Calculated properties

## (10-10)-oriented Sc3Cu4Si2 surface (space group P-62m, #189), 5.5 Å thick film
vdW-DF2 results
D(E) averaged from about 0.2 eV below to about 0.2 eV above E_F: 0.774 states/eV per atom

## (110)-oriented Zr5Fe4Co surface (space group P4/mmm, #123), 8.8 Å thick film
DFT-r2SCAN results
D(E) averaged from about 0.2 eV below to about 0.2 eV above E_F: 0.921 states/eV per atom
highest spin magnetic moment among all atomic sites: 2.505 μ_B

## TaSn, (001)-oriented film, roughly 11 Å in thickness, outermost Sn sites occupied by Ge
DFT-r2SCAN results
D(E) averaged from about 0.2 eV below to about 0.2 eV above E_F: 0.464 states/eV per atom

## (110)-oriented ZrIr2Zn surface (space group Fm-3m, #225), 4.4 Å thick film
r²SCAN+SOC results
D(E) averaged from about 0.2 eV below to about 0.2 eV above E_F: 0.568 states/eV per atom

## MnCoPtGa, (110)-oriented film, roughly 8 Å in thickness, outermost Co sites occupied by Ir
SOGGA results
D(E) averaged from about 0.2 eV below to about 0.2 eV above E_F: 0.546 states/eV per atom
spin polarisation of the electronic states near the Fermi level: 7.77 %
highest spin magnetic moment among all atomic sites: 3.661 μ_B

## (110)-oriented CrPt5 surface (space group P4/mmm, #123), 5.7 Å thick film
DFT-r2SCAN results
D(E) averaged from about 0.2 eV below to about 0.2 eV above E_F: 1.284 states/eV per atom
spin polarisation of the electronic states near the Fermi level: 28.21 %
highest spin magnetic moment among all atomic sites: 3.727 μ_B

## MnCu2Ga (space group Fm-3m, #225)
DFT-PBEsol results
D(E) averaged from about 0.2 eV below to about 0.2 eV above E_F: 0.331 states/eV per atom
average v_F: 7.416 10⁵ m/s
spin polarisation of the electronic states near the Fermi level: 1.63 %
VRH shear modulus G: 34.63 GPa
Hill-averaged Young's modulus: 96.10 GPa
elastic stiffness constant C11: 145.8 GPa

## (100)-oriented Hf2ZrC3 surface (space group I4/mmm, #139), 9.8 Å thick film
DFT-PBEsol results
D(E) averaged from about 0.2 eV below to about 0.2 eV above E_F: 0.329 states/eV per atom

## (11-20)-oriented BaSr2Cu surface (space group R-3m, #166), 4.3 Å thick film
DFT-HSE06 results
D(E) averaged from about 0.2 eV below to about 0.2 eV above E_F: 1.252 states/eV per atom

## V3Te2 (space group I4/mmm, #139), two-dimensional crystal, 2 layers thick
MS-PBEl results
D(E) averaged from about 0.2 eV below to about 0.2 eV above E_F: 0.707 states/eV per atom

## (100)-oriented MgNi2Si2 surface (space group I4/mmm, #139), 5.7 Å thick film
r²SCAN+rVV10 results
D(E) averaged from about 0.2 eV below to about 0.2 eV above E_F: 0.464 states/eV per atom

## (10-10)-oriented FeCo5 surface (space group P-3m1, #164), 13.6 Å thick film
DFT-HSE06 results
remark: doubtful: the cells may differ in a second way, such as a distortion that only some of them made, so their differences needn't come from the stated change
D(E) averaged from about 0.2 eV below to about 0.2 eV above E_F: 0.226 states/eV per atom
spin polarisation of the electronic states near the Fermi level: -19.07 %
highest spin magnetic moment among all atomic sites: 3.129 μ_B

## WSi, (101)-oriented film, roughly 11 Å in thickness, outermost Si sites occupied by Ge
DFT-PBEsol results
D(E) averaged from about 0.2 eV below to about 0.2 eV above E_F: 0.374 states/eV per atom

## Mg3Ga, (111)-oriented film, thickness t ≈ 12 Å
SCAN+rVV10 results
remark: doubtful
D(E) averaged from about 0.2 eV below to about 0.2 eV above E_F: 0.412 states/eV per atom

## (100)-oriented Ni3Sn2Sb surface (space group Cmcm, #63), 11.8 Å thick film
DFT-HSE06 results
D(E) averaged from about 0.2 eV below to about 0.2 eV above E_F: 0.445 states/eV per atom

## Hf2RhZn (space group P4/mmm, #123)
r²SCAN+rVV10+SOC results
D(E) averaged from about 0.2 eV below to about 0.2 eV above E_F: 0.544 states/eV per atom
average v_F: 4.361 10⁵ m/s

## (100)-oriented YHfNi surface (space group P4/nmm, #129), 13.3 Å thick film
r²SCAN+rVV10 results
D(E) averaged from about 0.2 eV below to about 0.2 eV above E_F: 1.015 states/eV per atom

## (100)-oriented ZrCoPt2 surface (space group I4/mmm, #139), 7.8 Å thick film
AM05 results
D(E) averaged from about 0.2 eV below to about 0.2 eV above E_F: 0.979 states/eV per atom
spin polarisation of the electronic states near the Fermi level: -48.15 %
highest spin magnetic moment among all atomic sites: 1.843 μ_B

## (11-20)-oriented PtNi2Si4 surface (space group R-3m, #166), 7.3 Å thick film
DFT (LDA) results
remark: doubtful
D(E) averaged from about 0.2 eV below to about 0.2 eV above E_F: 0.422 states/eV per atom

## (100)-oriented NiCu3 surface (space group I4/mmm, #139), 3.6 Å thick film
DFT-HSE06 results
D(E) averaged from about 0.2 eV below to about 0.2 eV above E_F: 0.384 states/eV per atom

## Hf5CoZn4 (space group P4/mmm), (110) surface, 4.6 Å film
r²SCAN+rVV10 results
D(E) averaged from about 0.2 eV below to about 0.2 eV above E_F: 0.983 states/eV per atom

## CoPt2O6, (10-10)-oriented film, thickness: approx. 13 Å, indexing: ordered cell, substitution: S for outermost O
DFT-PBEsol results
remark: doubtful
D(E) averaged from about 0.2 eV below to about 0.2 eV above E_F: 0.498 states/eV per atom
spin polarisation of the electronic states near the Fermi level: -48.17 %

## (101)-oriented HfTi2Al4 surface (space group I4/mmm, #139), 16.6 Å thick film
HISS results
D(E) averaged from about 0.2 eV below to about 0.2 eV above E_F: 0.487 states/eV per atom

## Zr5S2 (space group C2/c), (001) surface, 15.9 Å film
BEEF-vdW results
D(E) averaged from about 0.2 eV below to about 0.2 eV above E_F: 0.837 states/eV per atom

## (110)-oriented TaRu3Al2 surface (space group P4/mmm, #123), 4.3 Å thick film
DFT-PBEsol results
D(E) averaged from about 0.2 eV below to about 0.2 eV above E_F: 1.240 states/eV per atom

## Co2Ge3 (space group C2/c, #15)
r²SCAN+rVV10 results
D(E) averaged from about 0.2 eV below to about 0.2 eV above E_F: 0.386 states/eV per atom

## Fe3Co2Ni2 (space group R3m), (11-20) surface, 3.7 Å film
DFT-r2SCAN results
D(E) averaged from about 0.2 eV below to about 0.2 eV above E_F: 0.734 states/eV per atom
spin polarisation of the electronic states near the Fermi level: -54.69 %
highest spin magnetic moment among all atomic sites: 3.191 μ_B

## Zr5Rh4Cu (space group P4/mmm, #123)
HISS results
D(E) averaged from about 0.2 eV below to about 0.2 eV above E_F: 0.573 states/eV per atom

## (100)-oriented HfNb2VC4 surface (space group I4/mmm, #139), 4.4 Å thick film
r²SCAN+SOC results
D(E) averaged from about 0.2 eV below to about 0.2 eV above E_F: 0.405 states/eV per atom

## (110)-oriented TiNb2Mo3 surface (space group P4/mmm, #123), 6.7 Å thick film
DFT-PBEsol results
remark: doubtful
D(E) averaged from about 0.2 eV below to about 0.2 eV above E_F: 1.102 states/eV per atom

## SrLa4Ag5, (110)-oriented film, roughly 8 Å in thickness, outermost Ag sites occupied by Zn
DFT-r2SCAN results
D(E) averaged from about 0.2 eV below to about 0.2 eV above E_F: 1.128 states/eV per atom

## Au2Ag6Sb, (010) film, about 13 Å thick (on the ordered crystal's own axes)
DFT-PBEsol results
D(E) averaged from about 0.2 eV below to about 0.2 eV above E_F: 0.325 states/eV per atom